Simulation summary

Calculations on a slab cut parallel to the (001) plane of Sr2SbBr (about 10 Å thick ({100} on the underlying cubic axes), with P for the outermost Sb) with DFT (PBEsol) yield a mean nearest-neighbour distance of 3.111 Å, a thickness excluding van der Waals radii of 6.564 Å and a distance from a substituted site to the nearest host atom in the film of 2.922 Å.

With vdW-DF-cx, we obtain for a neutral interstitial O atom in BaLaPd2As2 (barium lanthanum palladium arsenide) in P-3m1 (24-atom cell) a D(E) averaged from about 0.4 eV below to about 0.4 eV above E_F of 0.328 states/eV per atom.

With HSE12s, we obtain for RbHS (11-20) in R3m (10.3 Å film) a calculated direct gap E_g,dir of 3.925 eV.

With hybrid DFT (HSE06), we obtain for intermetallic Pt7Ag6 (10-11) in R-3m (9.0 Å film) a calculated VBM–CBM gap of 0.0 eV.

Calculations on a neutral Sc vacancy (site 3 of 3) in YSc6InN8 (yttrium scandium indium nitride) in P4/mmm (32-atom cell) with DFT (r2SCAN) yield an average outward displacement of the defect's nearest neighbors of 0.149 Å and a maximum atomic displacement in the host lattice of 0.149 Å.

Calculations on the (100) face of Ta2NiGe (tantalum nickel germanide) in P21/m (9.6 Å film) with HSE12 (remark: doubtful: it includes the strain energy of another functional's geometry) yield a surface energy σ of 2.7 J m⁻².

With rev-vdW-DF2, we obtain for SbAs5S3Se6 in Cm a volume per atom of 23 Å³/atom.

Calculations on In-site Ru (site 1 of 2) in c-In2O3 (1 in 16) with DFT (r2SCAN) (remark: doubtful: the run may have ended in a false, metastable or unconverged electronic or spin state) yield a substitution energy E_sub of 2.9 eV.

Calculations on the (101) surface of CaCo2Sn2 in I4/mmm (7.8 Å film) with WC (remark: doubtful) yield a workfunction of 3.9 eV.

Calculations on a 2D form of ordered GaSe0.5S0.5 in P-3m1 (2 layers) with GLLB-SC yield a calculated VBM–CBM gap of 3.0 eV.

With hybrid DFT (HSE06), we obtain for Ca-site Cd (4-fold site) in Ca3SnF2 (calcium tin fluoride) in Cmcm (1 in 12) a calculated maximum gap around the Fermi energy of 0.824 eV and a calculated gap between the highest occupied and lowest unoccupied levels of 0.824 eV.

Calculations on neutral Zr on the Te site (next to 4 Zr) in a sheet of ZrTe3 (zirconium telluride) (32-atom cell) with DFT (r2SCAN) (remark: doubtful) yield a workfunction of 5.1 eV.

Calculations on the (001) face of ZrCuGe (zirconium copper germanide) in P4/nmm (6.7 Å film) with BEEF-vdW yield a D(E) averaged from about 0.2 eV below to about 0.2 eV above E_F of 0.939 states/eV per atom.

With r2SCAN+D3(BJ), we obtain for a 2D form of HfPt4S4Se6 in Cm (2 layers) a mean nearest-neighbour distance of 2.453 Å, a thickness excluding van der Waals radii of 9.093 Å and an average interlayer distance d of 5.684 Å.

With SevenNet-l3i5 (machine-learned potential), we obtain for Ta-site Na in wolframite-type GaTaO4 in P2/c (1 in 8) a substitution energy E_sub of 12.0 eV.

Calculations on Hf-site vanadium in ordered Hf1.5Zr0.5C in R-3m (1 in 12) with DFT (r2SCAN) yield a D(E) averaged from about 0.4 eV below to about 0.4 eV above E_F of 0.541 states/eV per atom.

With DFT (r2SCAN), we obtain for a neutral Sn vacancy (site 2 of 4) in intermetallic AuCu7Sn8 in P-3m1 (48-atom cell) an average outward displacement of the defect's nearest neighbors of 0.022 Å and a maximum atomic displacement in the host lattice of 0.075 Å.

With rev-vdW-DF2, we obtain for S-site Sb (site 3 of 4) in TiSn3S8 (titanium tin sulfide) in P-3m1 (1 in 24) (remark: doubtful: the moment doesn't fit the electron count, so bands are partly filled on this k-mesh) a total spin moment per cell of 0.750 μ_B and a largest atomic spin magnetic moment of 0.105 μ_B.

With DFT (LDA), we obtain for the (11-20) face of SrIn2N2 (strontium indium nitride) in P63/mmc (3.5 Å film) (remark: doubtful: it includes the strain energy of another functional's geometry) a surface energy σ of 1.0 J m⁻².

Calculations on U-site Ti in USbS in P4/nmm (1 in 8) with DFT (PBEsol) yield a lattice parameter a of 4.020 Å, a c of 8.106 Å, a mean distance between the dopant and its 5 nearest neighbours of 2.693 Å and a lattice volume change on a per-atom basis of -0.245 %.

With r2SCAN+rVV10, we obtain for a neutral Mo interstitial in WMoS3Te in R3m (24-atom cell) a maximum atomic displacement in the host lattice of 0.086 Å.

Calculations on Be substituting for Zn in Ag2ZnSiO4 in Pc (1 in 4) with hybrid DFT (HSE06) yield a calculated maximum gap around the Fermi energy of 2.255 eV and a calculated gap between the highest occupied and lowest unoccupied levels of 2.255 eV.

Calculations on neutral P on the As site in Rb2AsP2 in Fmmm (50-atom cell, from the pure elements) with DFT (PBEsol) yield an E_f of -0.2 eV.

With DFT (r2SCAN), we obtain for Ni substituting for Zn in Zr3RuZn2 in P-3m1 (1 in 12) a substitution energy E_sub of 0.0 eV.

Calculations on a neutral In vacancy (next to 3 As and 1 Sb) in In2Ga5As5Sb2 in Cm (42-atom cell, from the pure elements) with MACE-MPA-0+D3(BJ) (machine-learned potential) yield an E_f of 1.7 eV.

With hybrid DFT (HSE06), we obtain for Sb-site Te (next to 1 Ga and 3 In) in In2Ga4AlSb7 (indium gallium aluminum antimonide) in Imm2 (1 in 14) a calculated maximum gap around the Fermi energy of 0.568 eV and a calculated gap between the highest occupied and lowest unoccupied levels of 0.000 eV.

Calculations on intermetallic Co3RuCu2Al6 in I4mm with DFT (PBEsol) yield a volume per atom of 12 Å³/atom.

With hybrid DFT (HSE06), we obtain for YZrAs (yttrium zirconium arsenide) in I4/mmm a calculated VBM–CBM gap of 0.0 eV.

Calculations on a neutral Ge vacancy (next to 1 Ge, 2 Si and 1 Sn) in ordered Si0.5Ge0.4Sn0.1 in Cm (30-atom cell, from the pure elements) with r2SCAN+rVV10 yield an E_f of 2.2 eV.

Calculations on intermetallic La3Zn2Al in P4/mmm with hybrid DFT (HSE06) yield a calculated VBM–CBM gap of 0.0 eV.

With hybrid DFT (HSE06), we obtain for Sr substituting for Ti in α-Ti in P63/mmc (3.12% Sr) a D(E) averaged from about 0.4 eV below to about 0.4 eV above E_F of 0.698 states/eV per atom.

Calculations on a neutral Al self-interstitial in intermetallic CaPd4Al6 in P-6m2 (33-atom cell, from the pure elements) with SevenNet-0 (machine-learned potential) yield an E_f of 1.0 eV.